First-principles data

1. monoclinic Mg2RuInGa2 (C2/m, #12): PBEsol+DMFT largest lasting moment of a d shell in the paramagnet 0.117 μB, largest instantaneous moment of a d shell 1.391 μB, mass enhancement of the quasiparticles 1.093
2. tetragonal Mo3Rh2Pt (P4/mmm, #123), on the lattice of V3Rh2Pt: r2SCAN+SOC density of states within about 0.2 eV of the Fermi level 0.567 states/eV per atom
3. stannite Cu2CdSiTe4, +2% biaxial strain in the (110) plane: GGA-PBEsol lowest optical phonon at the zone centre (negative if imaginary) 43.85 cm⁻¹
4. ScGa4AlN6 (P3m1): HSE06+BSE refractive index at 589 nm with excitons 2.406
5. rhombohedral Ca2SSe (R-3m, #166): MS-PBEl volume 25.5 Å³ per atom
6. trigonal WAlN2 (P3m1, #156): r²SCAN density of states within about 0.2 eV of the Fermi level 0.659 states/eV per atom, mean Fermi velocity 2.359 10⁵ m/s, Drude plasma energy (mean over directions) 3.402 eV, Drude plasma energy (in the basal plane) 3.221 eV, Drude plasma energy (along c) 3.737 eV, resistivity times mean free path, ρλ (mean over directions) 11.82 10⁻¹⁶ Ω m²
7. tetragonal HfTi2Pt4P4 (I-42m, #121): r²SCAN hole mass (harmonic mean over directions) 0.487 m_e
8. post-perovskite CaSnO3: r2SCAN+D3(BJ)-ATM lowest optical phonon at the zone centre (negative if imaginary) 90.58 cm⁻¹, mean electronic relative permittivity 3.911, long-wavelength refractive index (mean over directions) 1.978
9. monoclinic HfZr3O8 (Pm, #6): GGA-PBEsol mean electronic relative permittivity 6.155, long-wavelength refractive index (mean over directions) 2.481
10. orthorhombic TaWN2 (Pmn2_1, #31): WC (remark: doubtful: it includes the strain energy of another functional's geometry) energy of formation -0.53 eV per atom
11. RbScGeCl6 (P312), -2.25% biaxial strain in the (10-10) plane, other dimensions held: MACE-MPA-0 (machine-learned potential) energy relative to the unstrained cell 3.192 meV/atom, mean in-plane stress, positive in tension -0.729 GPa
12. rhombohedral HfTeH2 (R3m, #160): GGA-PBEsol density 9.475 g/cm³, mean distance to the nearest neighbour 2.237 Å, lattice constant a 3.555 Å, lattice constant c 14.80 Å, mean distance from the Te site to its 14 nearest neighbours 3.042 Å
13. monoclinic P2Se (P2_1/m, #11): HSE06+D3(BJ) (remark: doubtful: it includes the strain energy of another functional's geometry) energy of formation -0.01 eV per atom
14. Ti6AlGaC2 (Fm-3m): HSEsol density of states within about 0.4 eV of the Fermi level 0.448 states/eV per atom
15. trigonal In2Ga2PAs3 (P3m1, #156), +3.6% uniaxial strain along [0001], other dimensions held: r2SCAN+rVV10+SOC energy relative to the unstrained cell 13.61 meV/atom, uniaxial stress, positive in tension 4.777 GPa
16. BeCdHgTe3 (P3m1): WC mean electron mass 0.05 electron masses
17. monoclinic PbSn2ZnS4 (Cm, #8), +3% biaxial strain in the (100) plane: GGA-PBEsol energy relative to the unstrained cell 6.799 meV/atom, mean in-plane stress, positive in tension 1.456 GPa
18. trigonal MnTeF (P3m1, #156): LDA (remark: not the ground state) volume 18.0 Å³ per atom
19. orthorhombic RbKPdBr4 (Pmmm, #47), at 3 GPa: vdW-DF2 lowest optical phonon at the zone centre (negative if imaginary) 70.23 cm⁻¹
20. rhombohedral Rb2InBiI6 (R3, #146), at 4 GPa: HSE volume 38.8 Å³ per atom
21. hexagonal TiZrB4 (P6/mmm, #191): r²SCAN volume 9.4 Å³ per atom
22. Ti3MgN2 (P63/mmc): GGA-PBEsol energy of formation -1.33 eV per atom
23. cubic MgY3S (Pm-3m, #221): HSE bulk modulus 62 GPa
24. Sr3PN (Cm): r²SCAN (remark: doubtful: the cell and its end members may not have kept one structure) energy of mixing from Sr3N2 and Sr3P2 in the C2/m structure 97.61 meV/atom